We ran HISS on a two-dimensional crystal of hafnium platinum selenide HfPt3Se8 and found that its VBM depth below vacuum is 6.0 eV.

When the (001) surface of Sr2NbN3 (C2/c) (6.2 Å film) is calculated with r2SCAN+SOC, the VBM depth below vacuum is 3.9 eV.

When the (100) surface of CuIn2AsSe2 (I-4m2) (4.2 Å film) is calculated with HSE, the VBM depth below vacuum is 5.4 eV.

When the (100) face of barium thorium silver selenide Ba2ThAg2Se5 (#12) (t_film = 19.0 Å) is calculated with HSE03, the VBM depth below vacuum is 4.6 eV.

When ordered Rb0.5Na2.5As (010) (#71) (t_film = 8.9 Å) is calculated with sX-LDA, the VBM depth below vacuum is 2.8 eV.

We ran LAK on Sr2AlGeAs (100) (#11) (t_film = 14.6 Å) and found that its VBM depth below vacuum is 3.2 eV.

When Al6PAs5 (100) (#5) (t_film = 6.0 Å) is calculated with r²SCAN, the VBM depth below vacuum is 5.7 eV.

We ran GGA-PBEsol on ordered Mg0.2Zn0.8S0.6Te0.4 (11-20) (#160) (t_film = 8.0 Å) and found that its VBM depth below vacuum is 5.6 eV.